| compound | system | theory | remark | result |
|---|---|---|---|---|
| Sn substituting for Al at the Σ5 (310)[001] symmetric tilt grain boundary in RhAl with the CsCl structure | A = 0.84 nm² per solute | r²SCAN | not checked against measurements | segregation energy from a substitutional site in bulk RhAl (negative if bound) (most stable site) -1.60 eV |
| Cu on the Rh site at the coincidence interface between RhAl(110) and O-terminated α-quartz SiO2(0001) | substituting on the most open Rh site, one solute atom per 1.25 nm², matched at 10:6 surface cells, rotated by 0°, SiO2 strained by 0.9% and -1.1% | r²SCAN | not checked against measurements; an idealized interface, with no sites tried inside the SiO2; the partner has distorted | segregation energy from a substitutional site in bulk RhAl (negative if bound) -2.85 eV |